Computed values

At the r²SCAN level, a Ga atom (bonded to 5 O; 2.53 Å from the defect) at interstitial H (charge +1; as a hydroxyl; nearest metals Ga at 2.5 Å, Ga at 2.6 Å, Ga at 2.6 Å, Ga at 3.1 Å and Ga at 3.2 Å) in amorphous oxide with a metal composition of In:Ga:Zn = 1:4:1 (remark: not checked against measurements; a learned potential made the glass; without the cell's charged background, about 0.2 eV higher per unit of positive charge; with the core hole its sign may differ) shows an initial-state chemical shift of the Ga 1s binding energy from its mean in the defect-free film of 0.32 eV and a Ga 1s BE shift (initial state only, same atom, defective minus pristine) of 0.16 eV.
At the r²SCAN level, a Ga atom (bonded to 5 O; 3.96 Å from the defect) at an O vacancy (charge 0; the missing O was bonded to 3 In and 1 Ga; nearest metals In at 1.7 Å, Ga at 2.1 Å, In at 2.3 Å, In at 2.4 Å and Ga at 3.0 Å) in In-Ga-O in the amorphous phase (In:Ga at. ratio 1:2) (remark: not checked against measurements; a learned potential made the glass; with the core hole its sign may differ) shows an initial-state chemical shift of the Ga 1s binding energy from its mean in the defect-free film of -0.24 eV and a Ga 1s BE shift (initial state only, same atom, defective minus pristine) of -0.08 eV.
According to r²SCAN, a Ga atom (bonded to 4 O; 3.92 Å from the defect) at an O vacancy with one H 3.7 Å away (charge -1; as H on metal; the missing O was bonded to 2 Ga and 1 Zn; the metals nearest to the vacant site are Zn at 1.4 Å, In at 1.9 Å, Zn at 2.3 Å, Ga at 3.0 Å and Zn at 3.3 Å) in amorphous oxide with a metal composition of In:Ga:Zn = 1:1:2 (remark: not checked against measurements; a learned potential made the glass; metals trap two of the electrons, and in HSE06 such forms are almost never as stable as charge +1; without the cell's charged background, about 0.2 eV higher per unit of positive charge; with the core hole its sign may differ) has an initial-state chemical shift of the Ga 1s binding energy from its mean in the defect-free film of 0.15 eV and a Ga 1s BE shift (initial state only, same atom, defective minus pristine) of 0.01 eV.
At the r²SCAN level, a Ga atom (bonded to 5 O and 1 H; to 5 O without the defect; 1.73 Å from the defect) at interstitial H (charge -1; as H on metal; nearest metals Zn at 1.7 Å, Ga at 1.7 Å, Zn at 2.8 Å, Ga at 3.1 Å and Ga at 3.1 Å) in amorphous Ga-Zn oxide (Ga:Zn = 5:1) (remark: not checked against measurements; a learned potential made the glass; usually not the lowest form at this charge; without the cell's charged background, about 0.2 eV higher per unit of positive charge; with the core hole its sign may differ) shows an initial-state chemical shift of the Ga 1s binding energy from its mean in the defect-free film of -0.38 eV and a Ga 1s BE shift (initial state only, same atom, defective minus pristine) of -0.42 eV.
At the r²SCAN level, a Ga atom (bonded to 4 O; to 5 O without the defect; 2.32 Å from the defect) at an O vacancy with one H 2.4 Å away (charge -1; as H on metal; the missing O was bonded to 1 In, 1 Ga and 2 Zn; the metals nearest to the vacant site are In at 1.7 Å, In at 1.9 Å, Ga at 2.5 Å, In at 2.5 Å and In at 3.4 Å) in amorphous oxide with a metal composition of In:Ga:Zn = 3:2:1 (remark: not checked against measurements; a learned potential made the glass; it may ionize in a larger cell; metals trap two of the electrons, and in HSE06 such forms are almost never as stable as charge +1; without the cell's charged background, about 0.2 eV higher per unit of positive charge; with the core hole its sign may differ) shows an initial-state chemical shift of the Ga 1s binding energy from its mean in the defect-free film of 0.57 eV and a Ga 1s BE shift (initial state only, same atom, defective minus pristine) of 0.11 eV.
According to r²SCAN, a Ga atom (bonded to 4 O; 3.87 Å from the defect) (the lower in shift of 2 such) at an O vacancy (charge +2; the missing O was bonded to 3 Ga; nearest metals Ga at 1.8 Å, Ga at 1.9 Å, Ga at 3.3 Å, Ga at 3.5 Å and Ga at 3.6 Å) in In-Ga-O in the amorphous phase (In:Ga at. ratio 1:5) (remark: not checked against measurements; a learned potential made the glass; includes a lasting rearrangement of the glass; without the cell's charged background, about 0.2 eV higher per unit of positive charge; with the core hole its sign may differ) has an initial-state chemical shift of the Ga 1s binding energy from its mean in the defect-free film of -0.19 eV and a Ga 1s BE shift (initial state only, same atom, defective minus pristine) of -0.28 eV.
At the r²SCAN level, a Ga atom (bonded to 4 O; 2.86 Å from the defect) at interstitial H (charge +1; as a hydroxyl; nearest metals Ga at 2.4 Å, In at 2.6 Å, Ga at 2.9 Å, In at 2.9 Å and In at 3.1 Å) in In-Ga-O in the amorphous phase (In:Ga at. ratio 2:1) (remark: not checked against measurements; a learned potential made the glass; without the cell's charged background, about 0.2 eV higher per unit of positive charge; with the core hole its sign may differ) shows an initial-state chemical shift of the Ga 1s binding energy from its mean in the defect-free film of 0.04 eV and a Ga 1s BE shift (initial state only, same atom, defective minus pristine) of 0.08 eV.
At the r²SCAN level, a Ga atom (bonded to 5 O; 2.38 Å from the defect) at interstitial H (charge +1; as a hydroxyl; nearest metals Ga at 2.4 Å, Ga at 2.5 Å, Zn at 2.5 Å, Ga at 2.6 Å and Ga at 3.4 Å) in Ga-Zn-O in the amorphous phase (Ga:Zn at. ratio 2:1) (remark: not checked against measurements; a learned potential made the glass; includes a lasting rearrangement of the glass; without the cell's charged background, about 0.2 eV higher per unit of positive charge; with the core hole its sign may differ) shows an initial-state chemical shift of the Ga 1s binding energy from its mean in the defect-free film of -0.47 eV and a Ga 1s BE shift (initial state only, same atom, defective minus pristine) of -0.22 eV.
According to r²SCAN, a Ga atom (bonded to 4 O; 3.97 Å from the defect) at an O vacancy holding two H (charge 0; as two H on metals; the missing O was bonded to 2 Ga and 1 Zn; nearest metals Ga at 1.7 Å, Ga at 2.9 Å, Ga at 3.1 Å, Zn at 3.6 Å and Ga at 3.7 Å) in Ga-Zn-O in the amorphous phase (Ga:Zn at. ratio 1:1) (remark: not checked against measurements; a learned potential made the glass; includes a lasting rearrangement of the glass; with the core hole its sign may differ) has an initial-state chemical shift of the Ga 1s binding energy from its mean in the defect-free film of -0.26 eV and a Ga 1s BE shift (initial state only, same atom, defective minus pristine) of 0.07 eV.
At the r²SCAN level, a Ga atom (bonded to 4 O; 3.16 Å from the defect) at an O vacancy (charge 0; the missing O was bonded to 1 In, 1 Ga and 1 Zn; nearest metals Ga at 1.7 Å, Zn at 1.7 Å, In at 2.9 Å, Ga at 3.1 Å and Ga at 3.2 Å) in amorphous oxide with a metal composition of In:Ga:Zn = 1:2:1 (remark: not checked against measurements; a learned potential made the glass; includes a lasting rearrangement of the glass; with the core hole its sign may differ) shows an initial-state chemical shift of the Ga 1s binding energy from its mean in the defect-free film of -0.24 eV and a Ga 1s BE shift (initial state only, same atom, defective minus pristine) of -0.06 eV.
At the r²SCAN level, a Ga atom (with a share of the trapped electrons; neighbours O at 1.90, 1.91 and 1.98 Å; nearest metal Ga at 2.70 Å; 3.89 Å from the defect) at interstitial H (charge -1; as a hydroxyl; nearest metals In at 2.6 Å, In at 2.6 Å, In at 2.7 Å, In at 2.7 Å and In at 3.1 Å) in amorphous In-Ga oxide (In:Ga = 3:1) (remark: not checked against measurements; a learned potential made the glass; metals trap two of the electrons, and in HSE06 such forms are almost never as stable as charge +1; includes a lasting rearrangement of the glass; without the cell's charged background, about 0.2 eV higher per unit of positive charge; with the core hole its sign may differ) shows an initial-state chemical shift of the Ga 1s binding energy from its mean in the defect-free film of 0.31 eV and a Ga 1s BE shift (initial state only, same atom, defective minus pristine) of 0.44 eV.
According to r²SCAN, a Ga atom (neighbours O at 1.80, 1.80, 1.81 and 1.97 Å; nearest metal In at 3.00 Å; 2.84 Å from the defect) at an O vacancy (charge +2; the missing O was bonded to 1 In and 2 Ga; nearest metals Ga at 2.0 Å, In at 2.6 Å, Zn at 2.8 Å, Ga at 2.8 Å and Ga at 3.2 Å) in amorphous InGaZnO4 with a low mass density of 5.24 g cm⁻³ (remark: not checked against measurements; a learned potential made the glass; includes a lasting rearrangement of the glass; without the cell's charged background, about 0.2 eV higher per unit of positive charge; with the core hole its sign may differ) has an initial-state chemical shift of the Ga 1s binding energy from its mean in the defect-free film of -0.42 eV and a Ga 1s BE shift (initial state only, same atom, defective minus pristine) of 0.32 eV.
According to r²SCAN, a Ga atom (bonded to 5 O; 3.69 Å from the defect) at an O vacancy holding two H (charge 0; as two H on metals; the missing O was bonded to 4 In; nearest metals In at 2.1 Å, In at 2.2 Å, In at 2.4 Å, In at 2.6 Å and In at 3.8 Å) in amorphous oxide with a metal composition of In:Ga:Zn = 3:1:1 (remark: not checked against measurements; a learned potential made the glass; the structure isn't a minimum in HSE06; with the core hole its sign may differ) has an initial-state chemical shift of the Ga 1s binding energy from its mean in the defect-free film of -0.03 eV and a Ga 1s BE shift (initial state only, same atom, defective minus pristine) of -0.13 eV.
At the r²SCAN level, a Ga atom (bonded to 4 O; 3.54 Å from the defect) at an O vacancy with one H 3.7 Å away (charge -1; as H on metal; the missing O was bonded to 1 Ga and 3 Zn; the metals nearest to the vacant site are Ga at 1.3 Å, Ga at 1.7 Å, Zn at 2.3 Å, Zn at 3.3 Å and Zn at 3.4 Å) in amorphous oxide with a metal composition of In:Ga:Zn = 1:3:6 (remark: not checked against measurements; a learned potential made the glass; metals trap two of the electrons, and in HSE06 such forms are almost never as stable as charge +1; without the cell's charged background, about 0.2 eV higher per unit of positive charge; with the core hole its sign may differ) shows an initial-state chemical shift of the Ga 1s binding energy from its mean in the defect-free film of -0.15 eV and a Ga 1s BE shift (initial state only, same atom, defective minus pristine) of 0.07 eV.
At the r²SCAN level, a Ga atom (bonded to 4 O; 3.78 Å from the defect) at an O vacancy with one H 2.3 Å away (charge -1; as H on metal; the missing O was bonded to 1 Ga and 3 Zn; the metals nearest to the vacant site are Zn at 1.3 Å, Ga at 1.5 Å, Zn at 2.0 Å, Zn at 2.4 Å and Zn at 3.5 Å) in Ga-Zn-O in the amorphous phase (Ga:Zn at. ratio 1:5) (remark: not checked against measurements; a learned potential made the glass; metals trap two of the electrons, and in HSE06 such forms are almost never as stable as charge +1; without the cell's charged background, about 0.2 eV higher per unit of positive charge; with the core hole its sign may differ) shows an initial-state chemical shift of the Ga 1s binding energy from its mean in the defect-free film of 0.15 eV and a Ga 1s BE shift (initial state only, same atom, defective minus pristine) of 0.23 eV.
According to r²SCAN, a Ga atom (bonded to 4 O; 2.51 Å from the defect) at an O vacancy (charge +2; the missing O was bonded to 3 In and 1 Ga; nearest metals In at 2.4 Å, In at 2.4 Å, Ga at 2.5 Å, In at 2.6 Å and Ga at 3.1 Å) in amorphous In-Ga oxide (In:Ga = 1:1) (remark: not checked against measurements; a learned potential made the glass; includes a lasting rearrangement of the glass; without the cell's charged background, about 0.2 eV higher per unit of positive charge; with the core hole its sign may differ) has an initial-state chemical shift of the Ga 1s binding energy from its mean in the defect-free film of 0.11 eV and a Ga 1s BE shift (initial state only, same atom, defective minus pristine) of 0.01 eV.
At the r²SCAN level, a Ga atom (bonded to 5 O; 2.94 Å from the defect) at an O vacancy holding two H (charge 0; as two H on metals; the missing O was bonded to 3 Ga; nearest metals Ga at 1.9 Å, Ga at 2.2 Å, Ga at 2.6 Å, Ga at 2.7 Å and Ga at 2.9 Å) in amorphous Ga2O3 (remark: not checked against measurements; a learned potential made the glass; with the core hole its sign may differ) shows an initial-state chemical shift of the Ga 1s binding energy from its mean in the defect-free film of -0.05 eV and a Ga 1s BE shift (initial state only, same atom, defective minus pristine) of 0.06 eV.
At the r²SCAN level, a Ga atom (bonded to 4 O; 3.54 Å from the defect) at an O vacancy (charge +2; the missing O was bonded to 2 Ga and 1 Zn; nearest metals Ga at 2.0 Å, Zn at 2.1 Å, Zn at 2.7 Å, Ga at 3.2 Å and Ga at 3.2 Å) in amorphous oxide with a metal composition of In:Ga:Zn = 2:3:1 (remark: not checked against measurements; a learned potential made the glass; includes a lasting rearrangement of the glass; without the cell's charged background, about 0.2 eV higher per unit of positive charge; with the core hole its sign may differ) shows an initial-state chemical shift of the Ga 1s binding energy from its mean in the defect-free film of 0.41 eV and a Ga 1s BE shift (initial state only, same atom, defective minus pristine) of -0.12 eV.
At the r²SCAN level, a Ga atom (bonded to 5 O; 3.56 Å from the defect) at interstitial H (charge +1; as a hydroxyl; nearest metals Ga at 2.3 Å, Ga at 2.4 Å, Zn at 2.5 Å, Zn at 2.9 Å and Ga at 3.1 Å) in amorphous oxide with a metal composition of In:Ga:Zn = 1:3:2 (remark: not checked against measurements; a learned potential made the glass; includes a lasting rearrangement of the glass; without the cell's charged background, about 0.2 eV higher per unit of positive charge; with the core hole its sign may differ) shows an initial-state chemical shift of the Ga 1s binding energy from its mean in the defect-free film of -0.28 eV and a Ga 1s BE shift (initial state only, same atom, defective minus pristine) of -0.01 eV.
According to r²SCAN, a Ga atom (bonded to 5 O; 2.96 Å from the defect) at interstitial H (charge -1; as H on metal; nearest metals Ga at 1.6 Å, In at 2.6 Å, Ga at 2.7 Å, Zn at 2.7 Å and Ga at 2.8 Å) in amorphous oxide with a metal composition of In:Ga:Zn = 2:1:1 (remark: not checked against measurements; a learned potential made the glass; usually not the lowest form at this charge; without the cell's charged background, about 0.2 eV higher per unit of positive charge; with the core hole its sign may differ) has an initial-state chemical shift of the Ga 1s binding energy from its mean in the defect-free film of -0.04 eV and a Ga 1s BE shift (initial state only, same atom, defective minus pristine) of -0.13 eV.
According to r²SCAN, a Ga atom (bonded to 4 O; to 5 O without the defect; 3.14 Å from the defect) at interstitial H (charge -1; as H on metal; nearest metals Zn at 1.6 Å, In at 2.0 Å, Zn at 2.7 Å, Zn at 2.8 Å and Zn at 3.1 Å) in amorphous oxide with a metal composition of In:Ga:Zn = 4:2:3 (remark: not checked against measurements; a learned potential made the glass; usually not the lowest form at this charge; includes a lasting rearrangement of the glass; without the cell's charged background, about 0.2 eV higher per unit of positive charge; with the core hole its sign may differ) has an initial-state chemical shift of the Ga 1s binding energy from its mean in the defect-free film of 0.18 eV and a Ga 1s BE shift (initial state only, same atom, defective minus pristine) of -0.09 eV.
According to r²SCAN, a Ga atom (bonded to 4 O; 3.58 Å from the defect) at interstitial H (charge -1; as a hydroxyl; nearest metals Ga at 2.5 Å, Zn at 2.6 Å, Zn at 2.7 Å, Zn at 2.8 Å and Ga at 2.8 Å) in Ga-Zn-O in the amorphous phase (Ga:Zn at. ratio 1:2) (remark: not checked against measurements; a learned potential made the glass; metals trap two of the electrons, and in HSE06 such forms are almost never as stable as charge +1; without the cell's charged background, about 0.2 eV higher per unit of positive charge; with the core hole its sign may differ) has an initial-state chemical shift of the Ga 1s binding energy from its mean in the defect-free film of 0.46 eV and a Ga 1s BE shift (initial state only, same atom, defective minus pristine) of 0.01 eV.
According to r²SCAN, a Ga atom (bonded to 4 O; 3.97 Å from the defect) (the lower in shift of 2 such) at an O vacancy with one H 4.2 Å away (charge -1; as H on metal; the missing O was bonded to 4 Zn; the metals nearest to the vacant site are Zn at 1.5 Å, Zn at 1.7 Å, In at 2.1 Å, Zn at 2.7 Å and Zn at 3.3 Å) in amorphous oxide with a metal composition of In:Ga:Zn = 1:1:4 (remark: not checked against measurements; a learned potential made the glass; it may ionize in a larger cell; metals trap two of the electrons, and in HSE06 such forms are almost never as stable as charge +1; without the cell's charged background, about 0.2 eV higher per unit of positive charge; with the core hole its sign may differ) has an initial-state chemical shift of the Ga 1s binding energy from its mean in the defect-free film of -0.18 eV and a Ga 1s BE shift (initial state only, same atom, defective minus pristine) of -0.02 eV.